DFT results

- rhombohedral lanthanum aluminate (10-14)/Na2PtO2 (001) heterointerface: r2SCAN+rVV10 with HSE06 band edges valence-band edge of LaAlO3 above that of Na2PtO2 -2.07 eV, conduction-band edge of LaAlO3 above that of Na2PtO2 -0.0160 eV
- tristrontium silicate (101)/cesium oxide (0001) heterointerface: r2SCAN+rVV10 with HSE06 band edges valence-band edge of Sr3SiO5 above that of Cs2O -0.725 eV, conduction-band edge of Sr3SiO5 above that of Cs2O 2.62 eV